| formula | symmetry | experiment | functional | result |
|---|---|---|---|---|
| GdSn2 intermetallic | Cmcm | - | r2SCAN meta-GGA | D_calc 8.15 g/cm³; decomposition energy (negative if stable) -15 meV/atom; atomization energy per atom 4.13 eV per atom; total density of states (TDOS) at EF 0.38 per eV per atom |
| LiCaCuF6 (lithium calcium copper fluoride) | R-3 | - | r2SCAN meta-GGA | D_calc 3.37 g/cm³; decomposition energy (negative if stable) 48 meV/atom; atomization energy per atom 4.25 eV per atom |
| Y2Br3 (yttrium bromide) | C2/m | - | r²SCAN+rVV10 | D_calc 4.70 g/cm³; decomposition energy (negative if stable) -14 meV/atom; atomization energy per atom 4.39 eV per atom |
| Rb2TeI6 | Fm-3m | - | r2SCAN meta-GGA | D_calc 4.31 g/cm³; decomposition energy (negative if stable) 10 meV/atom; atomization energy per atom 2.14 eV per atom |
| CoIr2Pd2 intermetallic | P-3m1 | - | r2SCAN meta-GGA | D_calc 15.64 g/cm³; decomposition energy (negative if stable) 28 meV/atom; atomization energy per atom 5.42 eV per atom; total density of states (TDOS) at EF 0.86 per eV per atom |
| Mn2O3 (manganese oxide) | C2/c | Mn2O3 (cubic, Ia-3): density = 4.81 g/cm³ (specific gravity) | r²SCAN+U | D_calc 5.06 g/cm³; decomposition energy (negative if stable) 34 meV/atom |
| Ti2FeGa8 intermetallic | P4/mmm | - | r2SCAN meta-GGA | D_calc 7.01 g/cm³; decomposition energy (negative if stable) 43 meV/atom; atomization energy per atom 3.62 eV per atom; total density of states (TDOS) at EF 0.38 per eV per atom |
| Mn4O3 (manganese oxide) | P-42m | - | r2SCAN meta-GGA | D_calc 4.94 g/cm³; atomization energy per atom 4.65 eV per atom |
| bixbyite-type Fe2O3 | - | Fe2O3 (hematite, R-3c): density = 5.25 g/cm³ | r²SCAN+U | D_calc 5.07 g/cm³ |
| LaYCl6 | P21/m | - | r2SCAN meta-GGA | D_calc 3.60 g/cm³; atomization energy per atom 4.67 eV per atom |
| KMgSb (potassium magnesium antimonide) | P4/nmm | - | r2SCAN meta-GGA | D_calc 3.21 g/cm³; decomposition energy (negative if stable) -125 meV/atom; atomization energy per atom 2.45 eV per atom |
| Cu2TcO4Cl3 | P21 | - | r2SCAN meta-GGA | D_calc 3.38 g/cm³; decomposition energy (negative if stable) 38 meV/atom; atomization energy per atom 3.96 eV per atom |
| P4S3I2 | Cm | - | r²SCAN+D4 | D_calc 2.90 g/cm³; decomposition energy (negative if stable) 49 meV/atom |
| Zn2Te3O8 | C2/c | - | r2SCAN meta-GGA | D_calc 5.54 g/cm³; decomposition energy (negative if stable) -15 meV/atom; atomization energy per atom 3.78 eV per atom |
| Li3Fe3TiO8 (lithium iron titanium oxide) | R-3m | - | r²SCAN+U | D_calc 4.09 g/cm³; decomposition energy (negative if stable) 86 meV/atom |
| chalcopyrite LiInSe2 | - | LiInSe2 (orthorhombic, Pna21): density = 4.47 g/cm³ | r²SCAN+rVV10 | D_calc 4.49 g/cm³; atomization energy per atom 3.44 eV per atom |
| Na(HF)2F·H2O | C2/m | - | r²SCAN+rVV10 | D_calc 1.68 g/cm³; decomposition energy (negative if stable) 30 meV/atom; atomization energy per atom 3.58 eV per atom |
| Cu2TeS3 | Cc | - | r2SCAN meta-GGA | D_calc 4.82 g/cm³; decomposition energy (negative if stable) 52 meV/atom; atomization energy per atom 3.29 eV per atom |
| Eu3Mg | Immm | - | r2SCAN meta-GGA | D_calc 5.34 g/cm³; decomposition energy (negative if stable) 14 meV/atom; atomization energy per atom 2.10 eV per atom; total density of states (TDOS) at EF 1.12 per eV per atom |
| Mn2CrO4 spinel | Fd-3m | - | r2SCAN meta-GGA | D_calc 4.89 g/cm³; atomization energy per atom 5.04 eV per atom; total density of states (TDOS) at EF 0.014 per eV per atom |
| MgZrN2 (magnesium zirconium nitride) | I41/amd | - | r2SCAN meta-GGA | D_calc 5.22 g/cm³; decomposition energy (negative if stable) -112 meV/atom; atomization energy per atom 5.85 eV per atom |
| Tl2Cu2HfTe4 (thallium copper hafnium telluride) | P42/mcm | - | r²SCAN+rVV10 | D_calc 7.77 g/cm³; decomposition energy (negative if stable) 36 meV/atom; atomization energy per atom 3.75 eV per atom |
| AgCuF8 (silver copper fluoride) | Imm2 | - | GGA-PBE | D_calc 3.91 g/cm³; atomization energy per atom 2.40 eV per atom; total density of states (TDOS) at EF 0.57 per eV per atom |
| CsTaCl6 | F-43m | - | r2SCAN meta-GGA | D_calc 3.14 g/cm³; decomposition energy (negative if stable) 12 meV/atom; atomization energy per atom 3.90 eV per atom |
| SrLaNiO4 (strontium lanthanum nickel oxide) | I4mm | - | r2SCAN meta-GGA | D_calc 6.42 g/cm³; atomization energy per atom 5.76 eV per atom; total density of states (TDOS) at EF 0.12 per eV per atom |
| ScNbO4 | I-4m2 | - | r2SCAN meta-GGA | D_calc 4.25 g/cm³; decomposition energy (negative if stable) 42 meV/atom; atomization energy per atom 6.95 eV per atom |
| ZnFe5O8 (zinc iron oxide) | Pmma | - | r²SCAN+U | D_calc 5.16 g/cm³; decomposition energy (negative if stable) 8 meV/atom |
| FeNbVO6 (iron niobium vanadium oxide) | P42nm | - | r²SCAN+U | D_calc 5.12 g/cm³; decomposition energy (negative if stable) 26 meV/atom |
| NaRh4S8 (sodium rhodium sulfide) | R3m | - | r2SCAN meta-GGA | D_calc 4.05 g/cm³; decomposition energy (negative if stable) 139 meV/atom; atomization energy per atom 4.12 eV per atom; total density of states (TDOS) at EF 0.76 per eV per atom |
| (CNCl)(CCl4) | P21/m | - | r²SCAN+D4 | D_calc 1.88 g/cm³; decomposition energy (negative if stable) 180 meV/atom |
| TiMnP | Pnma | - | r2SCAN meta-GGA | D_calc 5.73 g/cm³; atomization energy per atom 4.83 eV per atom; total density of states (TDOS) at EF 0.21 per eV per atom |
| CuCoSe2Br4 | C2 | - | r²SCAN+rVV10 | D_calc 5.11 g/cm³; decomposition energy (negative if stable) 55 meV/atom; atomization energy per atom 2.89 eV per atom |